r2SCAN predicts that Co₂Ga₃ (P3̄m1, No. 164) has an E_form of -0.19 eV/atom.

rev-vdW-DF2 predicts that tetracyanoethylene (P2₁/c, No. 14) has a mean atomic volume of 15.2 A^3/atom.

r2SCAN predicts that Tl₂Li₂SeTe (P4mm, No. 99) (remark: doubtful: two programs disagree under PBEsol) has a hole effective mass mh* harmonically averaged over directions of 0.767 m₀.

vdW-DF-cx predicts that Hf₃SSeTe₄ (P3m1, No. 156) (biaxial ε∥ = +1.6%, (0001) plane) has a calculated bandgap energy of 0.00 eV.

PET-OMat-S (machine-learned potential) predicts that Hf₅Pt₄Au (P4/mmm, No. 123) has a single-crystal elastic constant C44 of 34.48 GPa and a polycrystalline Poisson's ratio ν (Hill average) of 0.425.

r2SCAN predicts that MgTiAu₄ (Cmmm, No. 65) has an a-axis lattice constant of 4.841 Å, a cell length b of 8.676 Å, a cell length c of 4.864 Å, a density ρ of 13.98 g/cm³ and an average nearest-neighbour interatomic distance of 2.789 Å.

MACE-MPA-0 (machine-learned potential) gives IrCo5Ni (Cmmm) (+2% biaxial strain in the (100) plane) a mean atomic volume of 11.7 A^3/atom.

PBEsol gives CaSnCl₆ (P312, No. 149) a single-crystal elastic constant C33 of 44.68 GPa, a single-crystal elastic constant C44 of 16.75 GPa, a polycrystalline Poisson's ratio ν (Hill average) of 0.296, a longitudinal wave speed cL in a polycrystal of 3.668 km s⁻¹, a polycrystalline shear wave velocity of 1.975 km s⁻¹ and a Debye temperature ΘD from the average sound velocity of 221.9 K.

SevenNet-l3i5 (machine-learned potential) predicts that LuCuO₂ (R3̄m, No. 166) has a K0 of 117 GPa.

PET-MAD-S 1.6 (machine-learned potential) predicts that TaPt₆Sn (P4/mmm, No. 123) has a minimum optical phonon frequency ω_min at the Γ point (imaginary modes negative) of 61.59 cm⁻¹.

HSE06 predicts that Be₂HgZn₂Se₅ (R3m, No. 160) has a calculated Eg^dir of 1.549 eV.

PBEsol predicts that Ca₂IrPdZn (Imm2, No. 44) has a mean atomic volume of 20.2 A^3/atom.

rev-vdW-DF2 predicts that BaPbZn₂O₂S₂ (P3m1, No. 156) has a hole effective mass mh* harmonically averaged over directions of 1.209 m₀, a Hill shear modulus of 25.79 GPa, a VRH Young's modulus of 68.31 GPa, a single-crystal elastic constant C11 of 100.9 GPa and a single-crystal elastic constant C12 of 50.53 GPa.

PBEsol+DMFT gives TaNiB (Cmcm, No. 63) (at p = 4 GPa) a calculated bandgap energy of 0.00 eV.

HSE06+D3(BJ) predicts that C₁₈H₁₂N₂Se₂ (P1̄, No. 2) (at p = 6 GPa) has a calculated bandgap energy of 0.00 eV.

HSE06+D3(BJ) predicts that C₁₀H₁₀Br₆IN₂P (C2/m, No. 12) has a calculated Eg^dir of 1.603 eV.

rVV10 predicts that Ge₂HCl₅ (P2₁/c, No. 14) has a mean atomic volume of 26.1 A^3/atom.

MACE-MPA-0 (machine-learned potential) predicts that RhLiZnGa (Pm, No. 6) (+2.25% strain along [001], no Poisson relaxation) has an elastic strain energy of 3.139 meV per atom and a stress along the uniaxial loading direction (positive for tension) of 3.011 GPa.

SCAN gives FrK2NbO4 (I-42m) (remark: doubtful: it includes the strain energy of another functional's geometry) an E_form of -2.34 eV/atom.

r2SCAN+D3(BJ) predicts that Zr₃Se₅Te (R3, No. 146) has a mean atomic volume of 26.6 A^3/atom.

LDA predicts that Y₂Pt₃PdGa₂ (P3m1, No. 156) has a density of states within about 0.2 eV of the Fermi energy of 0.482 states/eV per atom.

PBEsol gives MgFeCl₆ (R3̄, No. 148) (spin-unpolarized) a mean atomic volume of 19.6 A^3/atom.

PBEsol+D3(BJ) gives Ag₂ZnGa₂S₅ (Cm, No. 8) a calculated bandgap energy of 0.47 eV.

PBEsol gives NiAuCu₂In₈ (I4/mmm, No. 139) a mean atomic volume of 20.8 A^3/atom.

PBEsol predicts that Li2CrBr4 (C2/m) (+1.6% biaxial strain in the (010) plane) has a hole effective mass mh* harmonically averaged over directions of 3.659 m₀, a largest local magnetic moment (spin contribution) of 3.393 Bohr magnetons, an elastic strain energy of 1.151 meV per atom and a direction-averaged in-plane stress σip (positive for tension) of 0.578 GPa.

MACE-MPA-0 (machine-learned potential) predicts that ScPtAgAl (F4̄3m, No. 216) (in the unit cell of ScPtCuAl) has a K0 of 187 GPa.

rigid-ion Morse (force field) predicts that Sr₄Sn₃O₁₀ (I4/mmm, No. 139) (remark: without LO-TO splitting) has a highest optical phonon frequency at Γ of 732 cm⁻¹.

PBEsol predicts that La4Fe4AlGa (C2) has a density of states within about 0.2 eV of the Fermi energy of 1.041 states/eV per atom, a degree of spin polarisation around EF of -26.42 % and a largest local magnetic moment (spin contribution) of 1.042 Bohr magnetons.

PET-OMat-S (machine-learned potential) gives HfZr₃P₄ (P3m1, No. 156) a minimum optical phonon frequency ω_min at the Γ point (imaginary modes negative) of 54.53 cm⁻¹.

PET-MAD-S 1.6 (machine-learned potential) gives Sr₂IrPtGa₄ (Amm2, No. 38) (biaxial ε∥ = -0.75%, (001) plane) a mean atomic volume of 21.5 A^3/atom.

PBEsol predicts that Na2Ga2SeTe3 (Fmm2) (-2.4% biaxial strain in the (010) plane) has a me* of 0.21 m₀.

r2SCAN predicts that NbFe2 (Fd-3m) has a single-crystal elastic constant C44 of 98.63 GPa, a largest local magnetic moment (spin contribution) of 2.444 Bohr magnetons, a polycrystalline Poisson's ratio ν (Hill average) of 0.290, a longitudinal wave speed cL in a polycrystal of 5.992 km s⁻¹, a polycrystalline shear wave velocity of 3.261 km s⁻¹ and a Debye temperature ΘD from the average sound velocity of 453.6 K.